compound & symmetry & theory & average volume per atom [Å³/atom] \\
\hline
Ga4 Pt2 Sc1 & #166 & SevenNet-0 (machine-learned potential) & 17.0 \\